DFT results

Compound & Symmetry & System & Method & Remark & Result \\
\hline
Ag₃InGa₂Se₆ & I4̄ & Br incorporated on the Se sublattice & a hydrogen-like model (on r2SCAN+rVV10's band mass) & a hydrogen-like estimate & donor depth below E_c 0.01 eV; distance of the deepest charge transition level from the closer band edge 0.01 eV \\
Li₁₀Zn₄O₉(211) slab & P4₂/nmc & - & DFT (r2SCAN) & - & surface energy 1.08 J/m2 \\
CoNiGa₂ & Fm3̄m & - & DFT (r2SCAN) & - & formation energy -0.28 eV per atom \\
ZrSi2-type HfGe₂(010) slab & - & - & DFT (r2SCAN) & - & work function Φ 4.29 eV \\
RbInSb & P3̄m1 & - & r2SCAN+rVV10 & - & K_0 11 GPa \\
Ca₂₃PdSn₄O₃₂ & Cmmm & - & r2SCANh & - & atomic volume 14.2 Å³ per atom \\
Ta₄CN & C2/m & single hafnium impurity atom & DFT (r2SCAN) & - & solution energy of Hf -1.06 eV; heat of solution of hafnium at its solubility limit 0.06 eV; Hf-induced volume change per dopant atom 2.3 Å³ \\
TiFeAl & Amm2 & - & DFT (r2SCAN) & - & K_0 129 GPa \\
Zn₂InPN₄ & Pc & - & r2SCAN+rVV10 & - & G-modulus 86 GPa; Young's modulus of elasticity 223 GPa \\
Ba17SrCr12S36 & C2 & (010) surface & DFT (r2SCAN) & - & surface energy 0.60 J/m2 \\
Zr₅Ge₂Sb₂ & Cmce & - & r2SCAN+rVV10 & - & atomic volume 21.2 Å³ per atom \\
TaReSi & P6̄2m & - & r2SCAN+rVV10 & - & calculated density 14.94 g cm⁻³; ΔE vs. competing phases 20 meV/atom; atomisation energy per atom 7.59 eV per atom; density of states at the Fermi energy 0.72 per eV per atom \\